DFT results

ZnPt<sub>4</sub>Sc<sub>2</sub>Si<sub>3</sub> (P-4m2), Zn<sub>Si</sub>[0] (8-fold site), 30-atom supercell, referenced to the pure elements / DFT-HSE06 (remark: doubtful: it includes the strain energy of another functional's geometry) / E<sub>form</sub> 0.62 eV
PdAg<sub>2</sub>F<sub>4</sub>, (010)-oriented film, film thickness ~9 Å, plane indexed on the ordered lattice, Br replacing the outermost F atoms / DFT-HSE06 / ionization potential (IP) 6.71 eV
Ni<sub>2</sub>HfSi<sub>2</sub> (I4/mmm) / r2SCAN+SOC / density of states within about 0.4 eV of the Fermi energy 0.538 states/eV per atom
InSb<sub>3</sub>SeTe<sub>5</sub> (R3m) / rVV10 / density of states within about 0.4 eV of the Fermi energy 0.224 states/eV per atom
Pd<sub>9</sub>Ti<sub>2</sub>Y (P4/mmm) / optB88-vdW / density of states within about 0.4 eV of the Fermi energy 0.314 states/eV per atom
copper(II) oxide (CuO) (P4<sub>2</sub>/mmc) / PBEsol+SOC / density of states within about 0.4 eV of the Fermi energy 0.572 states/eV per atom
Ga<sub>2</sub>Cu<sub>4</sub>LaCa<sub>2</sub> (C2/m), v<sub>Ga</sub>[0], 27-atom supercell, referenced to the pure elements / vdW-DF (remark: doubtful: it includes the strain energy of another functional's geometry) / E<sub>form</sub> 1.52 eV
PdSr<sub>2</sub>Ge<sub>2</sub> (C2/m), v<sub>Sr</sub>[0] (11-fold site), 30-atom supercell, referenced to the pure elements / DFT-r2SCAN / E<sub>form</sub> 3.63 eV
La3NbO7 (Cmcm) / r2SCAN+D3(BJ) / calculated largest spacing between adjacent energy levels near the Fermi level 3.460 eV / calculated highest occupied to lowest unoccupied eigenvalue gap 3.460 eV [expt.: La3NbO7 (phase not stated): band gap = 3.9 eV (powder)]
AgRhF<sub>6</sub> (R-3), Bi<sub>Ag</sub>, 1 out of 4 / DFT (LDA) / density of states within about 0.4 eV of the Fermi energy 0.680 states/eV per atom / spin polarisation near the Fermi level -34.96 % / net spin magnetisation per cell 6.111 μB / maximum atom-resolved spin moment 0.840 μB
Zn<sub>5</sub>Au<sub>2</sub>Co, (100)-oriented film, film thickness ~8 Å, plane indexed on the ordered lattice, Ag replacing the outermost Au atoms / DFT-r2SCAN (remark: doubtful: the cell isn't fully relaxed) / density of states within about 0.2 eV of the Fermi energy 0.273 states/eV per atom / spin polarisation near the Fermi level -10.49 % / maximum atom-resolved spin moment 1.754 μB
MnFe5CoNi5 (P4mm), Cr substituting for Fe (site 4 of 5), 20% Cr / PBEsol+SOC / density of states within about 0.4 eV of the Fermi energy 1.049 states/eV per atom / net spin magnetisation per cell 12.96 μB / maximum atom-resolved spin moment 2.467 μB / max. abs. orbital moment on a single atom 0.054 μB
2H-barium nickelate, Au<sub>Ni</sub>, 1 out of 6 / M06-SX (remark: doubtful) / calculated largest spacing between adjacent energy levels near the Fermi level 1.779 eV
tin diiodide (SnI<sub>2</sub>) (C2/m), 2D sheet, 2-layer slab / optB88-vdW / EA 4.08 eV
Th2Ge, (101) film, about 12 Å thick, with Zn for the outermost Ge / DFT-HSE06 / workfunction 3.12 eV
SnBa<sub>3</sub>O (Imma), v<sub>Ba</sub>[0] (12-fold site), 30-atom supercell, referenced to the pure elements / DFT-HSE06 (remark: doubtful: it includes the strain energy of another functional's geometry) / E<sub>form</sub> 2.02 eV
TaGdNaKO<sub>5</sub> (P4/nmm), (100) surface, 5.6 Å thick film / DFT-r2SCAN / maximum atom-resolved spin moment 6.891 μB
Al<sub>3</sub>Zn<sub>5</sub>La<sub>2</sub> (P-4m2) / DFT-PBEsol / density of states within about 0.4 eV of the Fermi energy 0.455 states/eV per atom
Cd2SSe (Pmm2), Hg substituting for Cd (site 5 of 6), 1 in 16 / DFT-r2SCAN / ΔE<sub>sub</sub> 1.12 eV
Ca<sub>2</sub>CdAsBi (Cmc2<sub>1</sub>) / DFT-PBEsol / V/N 27.6 Å3/atom
BiGa<sub>2</sub>Ni<sub>4</sub>ZrHf<sub>3</sub>Sb (C2) / HSEsol / calculated electronic band gap 0.55 eV
cubic tungsten(VI) oxide, Ga<sub>W</sub>, 1 out of 8 / MS0 (remark: doubtful) / net spin magnetisation per cell 3 μB / maximum atom-resolved spin moment 0.266 μB
VNb<sub>2</sub>O<sub>6</sub> (C2/m) / DFT-HSE06 / mean interatomic distance between niobium and its 6 nearest neighbouring atoms 2.015 angstrom
ordered In<sub>0.2</sub>Al<sub>0.8</sub>P<sub>0.2</sub>Sb<sub>0.8</sub> (I-4), (100) surface, 9.6 Å thick film / HSE12 / ionization potential (IP) 5.38 eV
Mg3Sc4Al (P4/mmm), (110) surface, 12.3 Å film / DFT-PBEsol / γ<sub>surf</sub> 1.26 J m-2
ordered AlAs<sub>0.125</sub>Sb<sub>0.875</sub> (P3m1), Cd<sub>Al</sub> (site 6 of 8), 1 out of 32 / r2SCAN+D4 (remark: doubtful: the moment doesn't fit the electron count, so bands are partly filled on this k-mesh) / calculated largest spacing between adjacent energy levels near the Fermi level 0.483 eV / calculated highest occupied to lowest unoccupied eigenvalue gap 0.000 eV
ordered Mg<sub>0.4</sub>Zn<sub>0.6</sub>S<sub>0.2</sub>Se<sub>0.8</sub> (Imm2), Cu<sub>Mg</sub> (next to 4 Se), 1 out of 10 / DFT-HSE06 / calculated largest spacing between adjacent energy levels near the Fermi level 1.724 eV / calculated highest occupied to lowest unoccupied eigenvalue gap 0.996 eV / net spin magnetisation per cell 1 μB / maximum atom-resolved spin moment 0.464 μB
ZrBa<sub>2</sub>Li<sub>2</sub>S<sub>5</sub> (C2/m), (010) surface, 6.0 Å thick film / DFT-r2SCAN / calculated smallest direct gap 0.679 eV
wurtzite MgSe (P63mc) / PET-MAD-S 1.6 (machine-learned potential) / V/N 26.4 Å3/atom
RhBiO<sub>3</sub> (Pnma), (001) surface, 10.6 Å thick film / DFT-HSE06 (remark: doubtful: the cells may differ in a second way, such as a distortion that only some of them made, so their differences needn't come from the stated change) / EA 3.88 eV
Ni<sub>3</sub>Ru<sub>4</sub> (C2/m), (100) surface, 8.5 Å thick film / DFT (LDA) (remark: doubtful: it includes the strain energy of another functional's geometry) / γ<sub>surf</sub> 3.54 J m-2
SnAg<sub>2</sub>BeS<sub>4</sub> (I-42m), (100) surface, 5.2 Å thick film / DFT-r2SCAN / EA 4.65 eV